Within ωB97M-V//ωB97X-D3(BJ), the gas-phase adduct of Ru(NH2)F4 with NH3 preceding protonolysis to Ru(NH2)2F3 and HF (doublet spin state) (remark: not checked against measurements) is found to have an enthalpy at 298 K relative to the separated reactants of -123.1 kJ/mol.
Within PBE0-D3(BJ) on r2SCAN+rVV10 geometries, the reaction Si-H + H2 → Si-H + H2 of one molecule with one Si-H bond in silicon-rich hydrogenated amorphous silicon nitride (SiN:H) with 13% H (modelled as Si52N56H16) (lowest found in a search over such bonds) (remark: the same calculation in r2SCAN+rVV10 missed its lab check on reaction energies; the glass is a bond-switching model; an exchange, so it measures only a rearrangement of the glass) is found to have a reaction energy (from the free gas and the empty glass, with the by-product removed to the gas, negative if favourable) of 0.00 eV.
Within HSE06 on r2SCAN geometries, an O atom (bonded to 1 In and 3 Zn at 1.94 to 2.12 Å) in amorphous In-Ga-Zn oxide (In:Ga:Zn = 1:3:6) (defect-free, quenched sample 5) (remark: such values missed their lab check; a learned potential made the glass) is found to have a quadrupole coupling C_Q of ¹⁷O of -1.77 MHz.
The etch step (*O)2Si(OH)2 + HF(g) + HF(g) → (*O)SiF(OH)2 + *OH + HF(g) (HF breaking the Si-O back bond, with a second HF as the proton's relay) on amorphous SiO2 with 4.1 OH per nm² (at a site where one Si atom starts bonded to O at 1.60, O at 1.63, O at 1.64, O at 1.64 Å, 1.45 nm² cell) was studied in r2SCAN+rVV10 (remark: this method missed its lab check on barriers; a higher saddle may lie on the way; one patch of a glass that a learned potential made; one site of one small amorphous model; the surface is metastable, as it has a lower form), where its activation barrier (from the adsorbed state) equals 1.37 eV, its transition-state energy (relative to the separated reactants) equals -0.10 eV and its reverse barrier (from the adsorbed products) equals 0.68 eV.
An ordered monolayer of the carboxylic acid C5H10O2 (R-COOH → RCOO* + ½ H2, R = butyl) on bare Ni(111) (5.5 molecules per nm², 2 per cell) was studied in rev-vdW-DF2 (remark: not checked against measurements; uncertain by about 0.2 μB), where its change in the ferromagnetic slab's spin moment on coating equals 0.1 μB per molecule.
Within r2SCAN ΔSCF on r2SCAN+rVV10 geometries, a C atom (in C4F2; bonded to 2 C, and to 3 Ta of the surface) of reacted hexafluorobutadiene (split into 4 × F (on Ta) and C4F2 (on Ta)) on pristine Ta(110) (at a coverage of 0.81/nm²) (remark: not checked against measurements; other products may be lower) is found to have a core-level C 1s binding-energy shift (relative to C bonded to 2 C and F in gaseous C4F6, after adding the adsorbate-free surface's work function) of -5.53 eV, an initial-state part of the C 1s shift (relative to C bonded to 2 C and F in gaseous C4F6, after adding the adsorbate-free surface's work function) of -1.79 eV and a final-state (screening) part of the C 1s shift (relative to C bonded to 2 C and F in gaseous C4F6, after adding the adsorbate-free surface's work function) of -3.74 eV.
An In atom (neighbours O at 2.19, 2.21, 2.21, 2.22 and 2.23 Å; H at 1.78 Å; nearest metal In at 3.11 Å; 1.78 Å from the defect) at an O vacancy with one H 3.6 Å away (charge -1; as H on metal; the missing O was bonded to 3 In and 1 Ga; the metals nearest to the vacant site are Ga at 1.3 Å, In at 1.7 Å, In at 2.6 Å, In at 2.6 Å and In at 3.7 Å) in amorphous ternary oxide containing indium and gallium in a mole ratio of 3 to 1 was studied in DFT-r2SCAN (remark: not checked against measurements; a learned potential made the glass; metals trap two of the electrons, and in HSE06 such forms are almost never as stable as charge +1; without the cell's charged background, about 0.2 eV higher per unit of positive charge; with the core hole its sign may differ), where its initial-state In 1s binding-energy shift (relative to its element's mean in the defect-free film) equals 0.13 eV and its initial-state In 1s binding-energy shift (relative to the same atom without the defect) equals 0.05 eV.
Within HSE06 ΔSCF on r2SCAN+rVV10 geometries, a surface Hf atom (bonded to 6 O, and to C of the adsorbate; 0.8 Å below the adsorbate-free surface's top heavy atom) beside intact adsorbed AlMe3 on bare monoclinic HfO2(-111) (coverage 0.76 per nm²) (remark: its lab check passed, but had no case like this; its calibration, in a metal, may not carry over; less sure for a transition metal in a compound) is found to have a core-level Hf 4f7/2 binding energy (from the vacuum level of the adsorbate-free surface, calibrated to one measured line) of 21.58 eV.
Within DFT-r2SCAN, a Ga atom (bonded to 4 O; 3.41 Å from the defect) at interstitial H (charge -1; as H on metal; nearest metals Ga at 1.6 Å, Ga at 2.5 Å, Zn at 2.7 Å, Ga at 2.8 Å and Zn at 3.0 Å) in amorphous ternary oxide containing gallium and zinc in a mole ratio of 1 to 1 (remark: not checked against measurements; a learned potential made the glass; usually not the lowest form at this charge; includes a lasting rearrangement of the glass; without the cell's charged background, about 0.2 eV higher per unit of positive charge; with the core hole its sign may differ) is found to have an initial-state Ga 1s binding-energy shift (relative to its element's mean in the defect-free film) of -0.47 eV and an initial-state Ga 1s binding-energy shift (relative to the same atom without the defect) of -0.43 eV.
Si dangling-bond defect of the Si_2O≡Si type near the interface of HfSiO4 on Si(001) (0.6 Å into the Si from interface 2, the lower (001) face of Si against HfSiO4, total charge 0, reaction: Si• + H2S → Si-SH + H) was studied in RPBE + transition-state theory with a kT/h prefactor (remark: one path at one site in one model; the bonds that change differ from those named; the released atom ends up bonded, not free; not checked against measurements), where its log10 of the zero-point-corrected reverse rate per second (at 125 °C) equals 5.5 and its log10 of the zero-point-corrected reverse rate per second (at 400 °C) equals 8.8.
An O atom (of a hydroxyl; neighbours Ga at 1.91 Å (which has 4 O), Ga at 1.93 Å (5 O); H at 0.983 Å; 0.98 Å from the defect) at interstitial H (charge +1; as a hydroxyl; nearest metals Ga at 2.4 Å, Ga at 2.4 Å, Ga at 2.8 Å, Zn at 2.9 Å and Ga at 3.0 Å) in amorphous oxide with a metal composition of In:Ga:Zn = 1:4:1 was studied in r2SCAN with half a core hole (remark: such values missed their lab check; a learned potential made the glass), where its shift of the onset of the O K-edge absorption (relative to the same atom without the defect) equals 1.48 eV and its shift of the centroid of the O K-edge absorption (relative to the same atom without the defect) equals 1.08 eV.
the oxidation of the Ge–Si bond in SiGe (modeled by the cluster Ge(OH)3-SiH3) by H2O2 combined with HF in aqueous solution (1 mol dm⁻³ preassociated etchant, 3 further water molecules treated explicitly, oxidation in more than one elementary step) was studied in ωB97M-V/SMD//B3LYP-D4 (remark: this method missed its lab check; ωB97M-V's barriers for Ge and SiGe are far above those from measured etch rates), where its gas-phase electronic part of the Gibbs energy barrier at 25 °C equals 86.2 kJ/mol, its continuum solvation part of the Gibbs energy barrier at 25 °C equals 12.2 kJ/mol, its zero-point part of the Gibbs energy barrier at 25 °C equals -11.3 kJ/mol, its thermal enthalpy part of the Gibbs energy barrier at 25 °C equals 1.7 kJ/mol and its entropic (-TΔS) part of the Gibbs energy barrier at 25 °C equals -4.2 kJ/mol.
Within rev-vdW-DF2//r2SCAN+rVV10, the reaction 1/2 S2(g) → S(surface) on initially bare TiN(100), after adsorbing 11.2 S per nm² (0.71 nm² cell) (remark: not checked against measurements; a rebuilt layer, which a real surface needn't reach) is found to have a mean reaction energy (from zero up to this coverage) of -1.07 eV and a mean reaction energy (from 8.4 per nm² up to this coverage) of -0.83 eV.
Within rev-vdW-DF2, Ir(Me-amd)(CO)2 adsorbed on Ir(111) precovered with 1.9 Me-amd per nm² (1.61 nm² cell, Me-amd: N,N'-dimethylacetamidinate) is found to have a longest Ir-C bond length within the adsorbate of 2.04 Å and a longest C-O bond length within the adsorbate of 1.20 Å.
A surface O atom (bonded to Al, and to Si of the adsorbate; 0.1 Å below the adsorbate-free surface's top heavy atom) beside the adsorbed product of the step O-H* + SiH(NMe2)3 → O-SiH(NMe2)2* + HNMe2 on OH-terminated α-Al2O3(0001) with terminal and bridging OH densities of 5.1 and 5.1 nm⁻², respectively (at a coverage of 0.73/nm²) was studied in r2SCAN ΔSCF on r2SCAN+rVV10 geometries (remark: its lab check passed, but had no case like this; the product may have lower forms), where its core-level O 1s binding energy (from the vacuum level of the adsorbate-free surface, calibrated to one measured line) equals 536.54 eV, its core-level O 1s binding-energy shift (relative to the substrate's own line) equals 0.02 eV, its initial-state part of the O 1s shift (relative to the substrate's own line) equals -0.33 eV and its final-state (screening) part of the O 1s shift (relative to the substrate's own line) equals 0.35 eV.
Within r2SCAN+rVV10 on r2SCAN geometries, the recoil ejection of SiBr3 from the surface of Br/Si(100) at a coverage of 8.5 nm⁻² (substrate initially bare with p(2×2) buckled dimers) (COM kick to SiBr3 along the outward normal, 1 Si-Si bond to slab, group's Si at depth 1.48 Å from topmost atom, A_cell = 1.18 nm², T = 0 K) (remark: the same calculation in r2SCAN missed its lab check on differences between elements' cohesive energies) is found to have a frozen-atom removal energy (to take neutral SiBr3 far away with every atom frozen) of 2.82 eV.
Rh(hfac)(CO)2 adsorbed on Rh(111) precovered with 11.4 Al per nm² (1.57 nm² cell, hfac: hexafluoroacetylacetonate) was studied in optB88-vdW//rev-vdW-DF2 (remark: the same calculation in rev-vdW-DF2 missed its lab check on clean surfaces; the surface itself rearranges; it may split as it lands; the layer has a lower arrangement that the search missed; the search may have missed a lower arrangement of the layer; it binds differently on the clean surface), where its change in adsorption energy from the clean surface (positive if weaker) equals -2.19 eV.
Within HSE06 ΔSCF on r2SCAN geometries, an aluminum–boron defect pair (Al_B–B_N) in h-boron nitride (at the measured lattice, charge +2, atom: B with 3 N at 1.53 to 1.67 Å and 1 Al at 2.11 Å, part of the defect) (remark: such values missed their lab check, which had only other elements) is found to have a core-level B 1s binding-energy shift (relative to the perfect crystal) of 2.18 eV.
a Si vacancy near the interface of amorphous SiO2 on amorphous InGaZnO4 (1.8 Å into the amorphous SiO2 from interface 1) was studied in DFT-HSE06 (remark: one site in one model; a metastable level; includes a wider rearrangement of the stack; an unsure charge correction; this method missed its lab check), where its transition level above valence band of amorphous InGaZnO4 (-1/-2) equals 1.55 eV.
W on In's site next to interstitial O in bixbyite In2O3 (Ia-3) (charge +3, C1 symmetry, local vibrational mode: the only one found about its light atoms, mainly a stretch of O-O) was studied in PBEsol at r2SCAN's lattice (remark: its lab check passed, but had no case like this), where its harmonic wavenumber equals 911 cm-1.
the pre-reactive complex of the abstraction W(CH3)6 + NH2 → W(CH2)(CH3)5 + NH3 in the gas phase (doublet spin state) was studied in ωB97X-D3(BJ), where its entropy at 298 K and 1 bar relative to the separated reactants equals -164.5 J/(mol K), its W-N distance (additional bond between the two reactants) equals 2.10 Å, its W-N Mayer bond order (additional bond between the two reactants) equals 0.75, its total Hirshfeld charge on the first reactant's atoms equals -0.11 e and its net spin population on the first reactant's atoms equals 0.38.
Within ωB97M-V//ωB97X-D3(BJ), the gas-phase protolysis Pt(CH3O)(CH3)(CO)2 + CH3OH → Pt(CH3O)2(CO)2 + CH4 (remark: this method missed its lab check on activation energies) is found to have an activation enthalpy at 298 K (from separated reactants, singlet path) of 194.6 kJ/mol.
Within DFT (LDA), an antiparallel bilayer of CdCl2 on GaSe in AbbA BaC stacking (sites lettered from the bottom, anions in capitals, strained to a common lattice) (remark: not checked against measurements) is found to have a valence band maximum relative to the vacuum above of -5.918 eV and a conduction band minimum relative to the vacuum above of -4.116 eV.
Within PBEsol ΔSCF on r2SCAN+rVV10 geometries, a C atom (bonded to 3 H and N; one of 4 alike) of intact adsorbed W(NtBu)2(NMe2)2 on bare (0001) β-Si3N4 (at a coverage of 0.67/nm²) (remark: not checked against measurements; the surface is metastable, as it has a lower form; partly dissociated, with a bond stretched by over 18%) is found to have a core-level C 1s binding-energy shift (relative to C bonded to 3 H and N in gaseous W(NtBu)2(NMe2)2) of 0.15 eV.